First-principles data

Formula & System & Functional & Remark & Result \\
\hline
a-InGaZnO4 at a low density of 5.24 g/cm³ & In atom (bonded to 5 O at 2.04 to 2.29 Å), quenched sample no. 3, free of defects & r2SCAN & such values missed their lab check, which had only other elements; a learned potential made the glass; the sign means little, as η is near 1 & quadrupole coupling C_Q of ¹¹⁵In 144 MHz; field-gradient asymmetry η 0.96 \\
amorphous In-Ga-Zn oxide (In:Ga:Zn = 10:1:1) & In atom (with a share of the trapped electrons; neighbours O at 2.12, 2.14, 2.15 and 2.21 Å; nearest metal In at 2.90 Å; 1.83 Å from the defect) at an O vacancy (charge 0; the missing O was bonded to 2 In and 1 Ga; nearest metals In at 1.7 Å, In at 1.8 Å, Ga at 2.2 Å, In at 3.6 Å and Zn at 3.8 Å) & LAK on r2SCAN geometries & such values missed their lab check, which had only other elements; a learned potential made the glass; it may ionize in a larger cell & quadrupole coupling C_Q of ¹¹⁵In 166 MHz; field-gradient asymmetry η 0.49 \\
amorphous InGaZnO_x (In/Ga/Zn molar ratio 4/1/1) & In atom (bonded to 6 O at 2.12 to 2.24 Å), quenched sample no. 2, free of defects & r2SCAN & such values missed their lab check, which had only other elements; a learned potential made the glass & quadrupole coupling C_Q of ¹¹⁵In 139 MHz; field-gradient asymmetry η 0.05 \\
amorphous InGaZnO_x (In/Ga/Zn molar ratio 5/1/3) & In atom (bonded to 5 O and 1 H; to 5 O without the defect; 2.06 Å from the defect) at interstitial H (charge -1; as H on metal; nearest metals In at 1.8 Å, In at 2.1 Å, Zn at 2.3 Å, In at 3.2 Å and In at 3.3 Å) & LAK on r2SCAN geometries & such values missed their lab check, which had only other elements; a learned potential made the glass; usually not the lowest form at this charge; includes a lasting rearrangement of the glass & quadrupole coupling C_Q of ¹¹⁵In -132 MHz \\
amorphous In-Ga-Zn oxide (In:Ga:Zn = 1:3:2) & In atom (bonded to 6 O; 2.78 Å from the defect) at interstitial H (charge -1; as a hydroxyl; nearest metals Zn at 2.4 Å, In at 2.7 Å, In at 2.8 Å, Ga at 2.8 Å and Ga at 3.0 Å) & HSE06 on r2SCAN geometries & such values missed their lab check, which had only other elements; a learned potential made the glass; it may ionize in a larger cell; metals trap two of the electrons, and in HSE06 such forms are almost never as stable as charge +1 & quadrupole coupling C_Q of ¹¹⁵In -141 MHz \\
In-Zn-O in the amorphous phase (In:Zn at. ratio 1:3) & In atom (bonded to 5 O; 3.81 Å from the defect) at interstitial H (charge +1; as a hydroxyl; nearest metals Zn at 2.5 Å, In at 2.6 Å, Zn at 2.6 Å, Zn at 2.6 Å and Zn at 2.6 Å) & HSE06 on r2SCAN geometries & such values missed their lab check, which had only other elements; a learned potential made the glass & quadrupole coupling C_Q of ¹¹⁵In 130 MHz \\
In-Ga-O in the amorphous phase (In:Ga at. ratio 2:1) & In atom (bonded to 5 O; 2.75 Å from the defect) at interstitial H (charge -1; as a hydroxyl; nearest metals Ga at 2.4 Å, In at 2.7 Å, In at 2.8 Å, In at 2.8 Å and In at 3.2 Å) & r2SCAN & such values missed their lab check, which had only other elements; a learned potential made the glass; it may ionize in a larger cell; metals trap two of the electrons, and in HSE06 such forms are almost never as stable as charge +1 & quadrupole coupling C_Q of ¹¹⁵In 139 MHz; field-gradient asymmetry η 0.44 \\
amorphous form of In2O3 & In atom (bonded to 6 O; 3.81 Å from the defect) at an O vacancy holding one H (charge -1; as H on metal; the missing O was bonded to 3 In; nearest metals In at 2.1 Å, In at 2.4 Å, In at 2.5 Å, In at 3.2 Å and In at 3.6 Å) & LAK on r2SCAN geometries & such values missed their lab check, which had only other elements; a learned potential made the glass; it may ionize in a larger cell; metals trap two of the electrons, and in HSE06 such forms are almost never as stable as charge +1; includes a lasting rearrangement of the glass; the sign means little, as η is near 1 & quadrupole coupling C_Q of ¹¹⁵In -64 MHz \\
amorphous InGaZnO_x (In/Ga/Zn molar ratio 3/1/2) & In atom (with a share of the trapped electrons; neighbours O at 2.07, 2.13, 2.27 and 2.34 Å; nearest metal In at 2.97 Å; 1.72 Å from the defect) at an O vacancy (charge 0; the missing O was bonded to 4 In; nearest metals In at 1.7 Å, In at 2.1 Å, In at 2.2 Å, In at 2.4 Å and Ga at 3.4 Å) & HSE06 on r2SCAN geometries & such values missed their lab check, which had only other elements; a learned potential made the glass; includes a lasting rearrangement of the glass; the sign means little, as η is near 1 & quadrupole coupling C_Q of ¹¹⁵In -315 MHz; field-gradient asymmetry η 0.94 \\
amorphous In-Ga oxide (In:Ga = 1:1) & In atom (bonded to 7 O; 2.61 Å from the defect) at an O vacancy holding two H (charge +2; as one H on metal and a hydroxyl; the missing O was bonded to 1 In and 2 Ga; nearest metals Ga at 1.6 Å, In at 2.1 Å, Ga at 2.7 Å, Ga at 3.0 Å and In at 3.2 Å) & HSE06 on r2SCAN geometries & such values missed their lab check, which had only other elements; a learned potential made the glass & quadrupole coupling C_Q of ¹¹⁵In -216 MHz \\
amorphous In-Ga-Zn oxide (In:Ga:Zn = 2:1:2) & In atom (bonded to 6 O at 2.08 to 2.45 Å), defect-free, quenched sample 1 & r2SCAN with semicore states & such values missed their lab check, which had only other elements; a learned potential made the glass & quadrupole coupling C_Q of ¹¹⁵In 210 MHz \\
amorphous In-Ga-Zn oxide (In:Ga:Zn = 2:2:1) & In atom (bonded to 6 O; 2.63 Å from the defect) at interstitial H (charge -1; as a hydroxyl; nearest metals Zn at 2.5 Å, In at 2.6 Å, In at 2.6 Å, Zn at 2.9 Å and Ga at 3.0 Å) & HSE06 on r2SCAN geometries & such values missed their lab check, which had only other elements; a learned potential made the glass; metals trap two of the electrons, and in HSE06 such forms are almost never as stable as charge +1; includes a lasting rearrangement of the glass & quadrupole coupling C_Q of ¹¹⁵In -180 MHz \\
amorphous InGaZnO_x (In/Ga/Zn molar ratio 3/1/1) & In atom (bonded to 6 O; 3.64 Å from the defect) at an O vacancy holding one H (charge +1; as H on metal; the missing O was bonded to 3 In and 1 Ga; nearest metals Ga at 1.7 Å, In at 2.3 Å, In at 2.6 Å, In at 2.7 Å and In at 3.3 Å) & r2SCAN & such values missed their lab check, which had only other elements; a learned potential made the glass & quadrupole coupling C_Q of ¹¹⁵In -180 MHz; field-gradient asymmetry η 0.31 \\
In-Zn-O in the amorphous phase (In:Zn at. ratio 1:2) & In atom (bonded to 6 O at 2.14 to 2.37 Å), quenched sample no. 2, free of defects & r2SCAN & such values missed their lab check, which had only other elements; a learned potential made the glass; the sign means little, as η is near 1 & quadrupole coupling C_Q of ¹¹⁵In -165 MHz; field-gradient asymmetry η 0.92 \\
In-Zn-O in the amorphous phase (In:Zn at. ratio 1:1) & In atom (bonded to 6 O; 3.77 Å from the defect) at interstitial H (charge -1; as H on metal; nearest metals Zn at 1.7 Å, In at 1.8 Å, In at 3.1 Å, Zn at 3.1 Å and In at 3.3 Å) & r2SCAN & such values missed their lab check, which had only other elements; a learned potential made the glass; usually not the lowest form at this charge; includes a lasting rearrangement of the glass & quadrupole coupling C_Q of ¹¹⁵In 134 MHz; field-gradient asymmetry η 0.26 \\
In-Zn-O in the amorphous phase (In:Zn at. ratio 2:1) & In atom (with a share of the trapped electrons; neighbours O at 2.21, 2.21, 2.26, 2.30 and 2.37 Å; nearest metal In at 3.22 Å; 1.79 Å from the defect) at an O vacancy (charge 0; the missing O was bonded to 3 In; nearest metals In at 1.7 Å, In at 1.8 Å, In at 2.8 Å, In at 3.3 Å and In at 3.7 Å) & LAK on r2SCAN geometries & such values missed their lab check, which had only other elements; a learned potential made the glass & quadrupole coupling C_Q of ¹¹⁵In 140 MHz; field-gradient asymmetry η 0.60 \\
amorphous InGaZnO_x (In/Ga/Zn molar ratio 4/2/3) & In atom (bonded to 5 O; 3.75 Å from the defect) at an O vacancy (charge +2; the missing O was bonded to 2 In, 1 Ga and 1 Zn; nearest metals Zn at 1.8 Å, Ga at 2.5 Å, In at 2.6 Å, In at 2.7 Å and Zn at 3.5 Å) & r2SCAN & such values missed their lab check, which had only other elements; a learned potential made the glass; the structure isn't a minimum in HSE06 & quadrupole coupling C_Q of ¹¹⁵In -145 MHz; field-gradient asymmetry η 0.62 \\
amorphous InGaZnO_x (In/Ga/Zn molar ratio 2/1/1) & In atom (bonded to 5 O; 3.60 Å from the defect) at an O vacancy (charge 0; the missing O was bonded to 1 In, 1 Ga and 1 Zn; nearest metals Ga at 1.4 Å, In at 1.8 Å, Zn at 2.0 Å, In at 3.6 Å and In at 3.8 Å) & LAK on r2SCAN geometries & such values missed their lab check, which had only other elements; a learned potential made the glass & quadrupole coupling C_Q of ¹¹⁵In 282 MHz \\
amorphous In-Ga oxide (In:Ga = 3:1) & In atom (bonded to 5 O; 3.53 Å from the defect) at interstitial H (charge +1; as a hydroxyl; nearest metals In at 2.8 Å, Ga at 2.9 Å, In at 2.9 Å, In at 3.1 Å and In at 3.1 Å) & HSE06 on r2SCAN geometries & such values missed their lab check, which had only other elements; a learned potential made the glass; includes a lasting rearrangement of the glass & quadrupole coupling C_Q of ¹¹⁵In 104 MHz \\
amorphous InGaZnO_x (In/Ga/Zn molar ratio 5/1/6) & In atom (with a share of the trapped electrons; neighbours O at 2.15, 2.17 and 2.18 Å; nearest metal Zn at 2.67 Å; 4.34 Å from the defect) at interstitial H (charge -1; as a hydroxyl; nearest metals In at 2.6 Å, In at 2.7 Å, In at 2.7 Å, Zn at 2.8 Å and Ga at 2.9 Å) & HSE06 on r2SCAN geometries & such values missed their lab check, which had only other elements; a learned potential made the glass; metals trap two of the electrons, and in HSE06 such forms are almost never as stable as charge +1; includes a lasting rearrangement of the glass & quadrupole coupling C_Q of ¹¹⁵In 391 MHz; field-gradient asymmetry η 0.83 \\